layered hexagonal (held flat) AlN with Mg on 12.5% of the cation sites and Zr on 12.5% of the cation sites, with the dopants confined to every second basal plane (stress-free, Al36Mg6Zr6N48 cell) was studied in HSE06 on r2SCAN+rVV10 geometries (remark: not checked against measurements), where its VBM position with the wurtzite VBM as zero, anion-aligned equals 0.49 eV and its CBM relative to wurtzite CBM (aligned at the anions) equals -0.63 eV.

Within HSE06 on r2SCAN+rVV10 geometries, rock salt ZnO with Li on 25% of the cation sites and In on 25% of the cation sites (stress-free, one quasi-random Zn24Li12In12O48 cell) (remark: not checked against measurements) is found to have a VBM position with the wurtzite VBM as zero, anion-aligned of -0.34 eV and a CBM relative to wurtzite CBM (aligned at the anions) of 0.62 eV.